Crystal & Space group & Case & Method & Remark & Result \\
\hline
Al3Ir & P63/mmc & free-standing 0.79 nm diameter [10-10] nanowire, 24 atoms per repeat, as Al18Ir6 & PBEsol on rescaled r2SCAN geometries & this method missed its lab check on elements' work functions & workfunction ϕ 4.41 eV \\
initially bare Rh(111), after adsorbing 8.0 Cl per nm² & - & 0.75 nm² cell & RPBE//r2SCAN+rVV10 & r2SCAN+rVV10 missed its lab check on level shifts; r2SCAN+rVV10's magnetism here may be an artefact & electronic work function 5.60 eV; Δφ vs. the unmodified surface 0.61 eV \\
Au & #225 & suspended (111)-oriented film, 0.71 nm in thickness,, 3 layers of atoms, upper face decorated with ordered hydrogen adatoms at an areal density of 6.8 nm⁻² & DFT-r2SCAN & this method missed its lab check on elements' work functions; the adsorbed layer is unstable against desorbing as molecules & (Φ_top + Φ_bottom)/2 5.13 eV \\
I/W(110) with 3.5 I atoms nm⁻² adsorbed on the originally clean surface & - & 0.85 nm^2 surface supercell & rev-vdW-DF2//r2SCAN+rVV10 & r2SCAN+rVV10 missed its lab check on level shifts & electronic work function 4.18 eV; Δφ vs. the unmodified surface -0.82 eV \\
an adlayer of atomic B on Ir(100) & - & 1.19 nm² cell & rev-vdW-DF2 & - & work function Φ at 7.6 nm⁻² 5.65 eV; Bader net charge per adsorbed species (mean) at 7.6/nm² 0.24 e \\
adlayer of dmap on Al-terminated Ni2Al3(10-11) & - & 1.93 nm² cell, dmap: 1-dimethylamino-2-propoxide & rev-vdW-DF2 & - & work function Φ at 2.1 nm⁻² 1.92 eV; Bader net charge per adsorbed species (mean) at 2.1/nm² -1.09 e; work function Φ at 2.6 nm⁻² 2.61 eV; Bader net charge per adsorbed species (mean) at 2.6/nm² -0.97 e; work function Φ at 4.1 nm⁻² 2.84 eV; Bader net charge per adsorbed species (mean) at 4.1/nm² -0.92 e \\
NiAl & Pm-3m & free-standing 5.06 nm thick (110) film, 25 atomic layers & RPBE on rescaled r2SCAN geometries & this method missed its lab check on elements' work functions & workfunction ϕ 4.65 eV \\
TiSi2 & #70 & suspended (111)-oriented film, 0.87 nm in thickness,, a < b < c setting, 14 atomic layers, Si-terminated on both faces with the cut 0.28 Å above the next Si layer, ordered F adlayer of 4.4 atoms/nm² on the top face & DFT-r2SCAN & this method missed its lab check on elements' work functions & (Φ_top + Φ_bottom)/2 5.15 eV \\